Calculated properties

single gas-phase pair of neutral Ca and Cd atoms, lowest potential curve found, separated-atom asymptote set to zero / scalar-relativistic r²SCAN (remark: not checked against measurements) / interaction energy at a separation of 0.6 Å: 980.5 eV / interaction energy at a separation of 0.7 Å: 567.1 eV / interaction energy at a separation of 0.8 Å: 338.9 eV / interaction energy at a separation of 0.9 Å: 212.5 eV / interaction energy at a separation of 1 Å: 138.8 eV / interaction energy at a separation of 1.1 Å: 93.12 eV
an isolated pair of neutral Cr and Rh atoms, lowest electronic state found, relative to the separate atoms / scalar-relativistic LDA (remark: not checked against measurements) / interaction energy at a separation of 0.6 Å: 977.3 eV / interaction energy at a separation of 0.7 Å: 531.7 eV / interaction energy at a separation of 0.8 Å: 298.1 eV / interaction energy at a separation of 0.9 Å: 172.8 eV / interaction energy at a separation of 1 Å: 101.4 eV / interaction energy at a separation of 1.1 Å: 58.76 eV